DFT results

According to optB88-vdW//rev-vdW-DF2, the transfer of one hydrogen atom from N2H4* to the surface, leaving NH2NH*, on Mo(110) initially covered with 2.3 Cp rings/nm² (simulation cell of 1.75 nm² in the surface plane) (remark: the same calculation in rev-vdW-DF2 missed its lab check on clean surfaces' barriers; the barrier may be too high, as the path starts above the reactants' lowest state; any barrier to entering the layer is left out) has a saddle-point energy with respect to the gaseous reactant of -0.65 eV.
According to optB88-vdW//rev-vdW-DF2, the reaction Rh(cod)(Cp)* → Rh(Cp)* + cod* on Rh(111) precovered with 5.1 O per nm² (1.57 nm² cell, cod: 1,5-cyclooctadiene) (remark: the same calculation in rev-vdW-DF2 missed its lab check on clean surfaces' barriers; any barrier to entering the layer is left out; DFT didn't follow the whole path) has a saddle-point energy with respect to the gaseous reactant of -0.09 eV.
According to optB88-vdW//rev-vdW-DF2, Ir(CH2CHCH2)(CO)3* → Ir(CH2CHCH2)(CO)2* + CO* on Ir(111) (remark: the same calculation in rev-vdW-DF2 missed its lab check; it probably has a faster way to split) has a saddle-point energy with respect to the gaseous reactant of -3.73 eV.
According to r2SCAN+rVV10//rev-vdW-DF2, the reaction N2* → 2 N* on Si-terminated tetragonal MoSi2(112) precovered with 16.9 Si per nm² (simulation cell of 1.24 nm² in the surface plane) (remark: the same calculation in rev-vdW-DF2 missed its lab check on clean surfaces' barriers; the layer has a lower arrangement that the search missed; the surface itself rearranges; counts from the reactant's rearranged layer) has a saddle-point energy with respect to the gaseous reactant of 0.42 eV and a coverage-induced shift of the transition-state energy from its clean-surface value, both relative to the gas phase of -0.52 eV.
According to RPBE//rev-vdW-DF2, the reaction Al(N(CH3)2)2(acac)* → Al(N(CH3)2)(acac)* + N(CH3)2* on Al/Sc-terminated Al3Sc(111) (acac: acetylacetonate) has a saddle-point energy with respect to the gaseous reactant of 0.89 eV.
According to RPBE//rev-vdW-DF2, the reaction C5H6* → C5H5* + H* on the Si-terminated CoSi2(111) surface has a saddle-point energy with respect to the gaseous reactant of 0.86 eV.
At the RPBE//rev-vdW-DF2 level, SiCl4* dissociation to SiCl3* and Cl* on the Ni/Si-terminated NiSi(111) surface with 2.6 preadsorbed Si atoms per nm² (simulation cell of 1.16 nm² in the surface plane) shows a saddle-point energy with respect to the gaseous reactant of 1.11 eV.
At the RPBE//rev-vdW-DF2 level, SiHI3(ads) → SiHI2(ads) + I(ads) on Si-terminated TaSi2(10-12) shows a saddle-point energy with respect to the gaseous reactant of 0.60 eV.
At the rev-vdW-DF2 level, SiCl3N(C(CH3)(NCH(CH3)2))(CH(CH3)2)* dissociation on Si-terminated NiSi2(111) (forming SiCl2N(C(CH3)(NCH(CH3)2))(CH(CH3)2)* + Cl*) (remark: this method missed its lab check; the saddle is mainly another motion than the bond's breaking) shows a saddle-point energy with respect to the gaseous reactant of 0.32 eV.
At the RPBE//rev-vdW-DF2 level, CH3CH(CH3)CH3* → CH3C(CH3)CH3* + H* on Ru(10-15) shows a saddle-point energy with respect to the gaseous reactant of 0.93 eV.
According to RPBE//rev-vdW-DF2, the dissociation of SiCl3N(C(CH3)(NCH3))(CH3)* into Me-amd* and SiCl3* on Co/Si-terminated CoSi(100) (Me-amd: N,N'-dimethylacetamidinate) (remark: DFT didn't follow the whole path) has a saddle-point energy with respect to the gaseous reactant of 1.00 eV.
According to RPBE//rev-vdW-DF2, the reaction SiH2I2* → SiHI2* + H* on Si-terminated IrSi(011) (axes b < a < c) (remark: it probably has a faster way to split) has a saddle-point energy with respect to the gaseous reactant of 0.25 eV.
According to optB88-vdW//rev-vdW-DF2, the reaction Ni(CO)4* → Ni(CO)3* + CO* on Al/Ni-terminated NiAl(110) precovered with 5.3 CH3 per nm² (simulation cell of 0.94 nm² in the surface plane) (remark: the same calculation in rev-vdW-DF2 missed its lab check on clean surfaces' barriers; counts from the reactant's rearranged layer; the top may be too high, as its layer is in a higher form than the reactant's; any barrier to entering the layer is left out) has a saddle-point energy with respect to the gaseous reactant of -0.37 eV.
At the RPBE//rev-vdW-DF2 level, the transfer of one fluorine atom from RhF6* to the surface, leaving RhF5*, on H-modified RhAl(110) (Al/Rh-terminated, 11.9 preadsorbed H/nm²) (simulation cell of 1.01 nm² in the surface plane) (remark: only an estimate, as no saddle converged; a reactant or product has no intact minimum) shows a saddle-point energy with respect to the gaseous reactant of -5.30 eV.
According to optB88-vdW//rev-vdW-DF2, the reaction AlH3(N(CH3)3)* → AlH2(N(CH3)3)* + H* on Al-terminated θ-CuAl2(001) precovered with 2.2 acac per nm² (1.83 nm² cell, acac: acetylacetonate) (remark: the same calculation in rev-vdW-DF2 missed its lab check on clean surfaces' barriers; the layer has a lower arrangement that the search missed; the barrier may be too high, as the path starts above the reactants' lowest state; the layer rearranges into a higher form than its reference, and a lower one may exist) has a saddle-point energy with respect to the gaseous reactant of -0.14 eV.
According to rev-vdW-DF2, the reaction SiHF3* → SiHF2* + F* on Si-terminated C54-TiSi2(111) (remark: this method missed its lab check; a lower path, on which other bonds change too, may exist) has a saddle-point energy with respect to the gaseous reactant of 0.92 eV.
At the RPBE//rev-vdW-DF2 level, SiF2I2(a) → SiF2I(a) + I(a) on the Si-terminated (112) face of the tetragonal polymorph of WSi2 shows a saddle-point energy with respect to the gaseous reactant of 0.57 eV.
According to rev-vdW-DF2, the reaction C2H2* → CHC* + H* on Hf/N-terminated HfN(100) (remark: this method missed its lab check) has a saddle-point energy with respect to the gaseous reactant of -0.87 eV.
At the RPBE//rev-vdW-DF2 level, SiCl3N(CH3)2* dissociation to SiCl2N(CH3)2* + Cl* over Si-terminated TiSi(210) (lattice constants b < c < a) shows a saddle-point energy with respect to the gaseous reactant of 0.92 eV.
At the RPBE//rev-vdW-DF2 level, the reaction Al(iPr-amd)(CH3)2* → Al(iPr-amd)(CH3)* + CH3* on Cu(111) (iPr-amd: N,N'-diisopropylacetamidinate) shows a saddle-point energy with respect to the gaseous reactant of 2.05 eV.
According to optB88-vdW//rev-vdW-DF2, surface dissociation AlH2(N(CH3)2)* → AlH2* + N(CH3)2* on IrAl(110) with Al/Ir termination (remark: the same calculation in rev-vdW-DF2 missed its lab check) has a saddle-point energy with respect to the gaseous reactant of -2.54 eV.